compound & symmetry & system & method & remark & result \\
\hline
WNi10Cu6Al & Pmm2 & - & DFT-r2SCAN & - & incompressibility 204 GPa \\
orthorhombic Ba$_2$Al$_9$ & Cmcm & - & revTPSS & - & ρ 3.48 g/cm^3; density of states at the Fermi level 0.33 per eV per atom \\
Ca2SiS4 & Pnma & - & r2SCAN+rVV10 & - & ρ 2.30 g/cm^3; energy above the convex hull of competing phases -33 meV per atom; cohesive energy E$_c$ 4.86 eV per atom \\
tetragonal Hf$_3$Al & I4/mmm & - & DFT-r2SCAN & - & volume 20.4 A^3/atom \\
LiSrMgGaSe4 & I-4 & - & DFT-r2SCAN & - & magnetic moment 0.00 μB/atom \\
TlLa3O6 & Ia-3 & - & DFT-r2SCAN & - & ρ 6.75 g/cm^3; energy above the convex hull of competing phases 80 meV per atom; cohesive energy E$_c$ 5.98 eV per atom \\
BaCaSi4O10 & P4/ncc & - & DFT-HSE06 & - & computed band-gap energy 6.01 eV \\
K2BaAu4 & R-3m & - & DFT-r2SCAN & - & E$_f$ -0.52 eV per atom \\
orthorhombic UNbB$_2$ & Cmcm & treated as non-magnetic & DFT-r2SCAN & - & ρ 10.82 g/cm^3; cohesive energy E$_c$ 6.35 eV per atom; density of states at the Fermi level 1.633 per eV per atom \\
Pd5PbBi & Cm & (112) surface & RPBE & relaxed again to a volume 12% larger than its try's & RPBE adsorption energy of O 1.79 eV; adsorption energy of OH calculated with the RPBE functional 0.69 eV; RPBE adsorption energy of O relative to that of OH 1.10 eV \\
lead-tin yellow type I (Pb$_2$SnO$_4$) & P4$_2$/mbc & start: r²SCAN & G₀W₀@r2SCAN & - & G0W0-corrected r2SCAN minimum direct band gap 3.90 eV; minimum direct gap minus fundamental gap from G0W0 on top of r2SCAN 0.08 eV \\
MgCdZnAs2 & P3m1 & - & DFT-r2SCAN & - & incompressibility 32 GPa \\
tetragonal Mg$_8$MoCd$_7$AlSn$_{15}$As$_{32}$ & P$\bar{4}$ & - & r2SCAN+rVV10 & - & E$_f$ -0.27 eV per atom \\
AlB2-type ScZn$_2$ & - & - & DFT-r2SCAN & - & E$_f$ -0.41 eV per atom \\
LaAs2P3 & P21/m & - & DFT-r2SCAN & - & ρ 4.70 g/cm^3; energy above the convex hull of competing phases 11 meV per atom; cohesive energy E$_c$ 3.96 eV per atom \\
(112) tetragonal Y$_4$Sb$_3$O surface & I$\bar{4}$2d & - & DFT-r2SCAN & - & surface energy γ 0.83 J/m2 \\